{"compound": "CuGaCl4", "space_group": "P2/m", "method": "HSEsol", "calculated lowest direct bandgap [eV]": 2.263}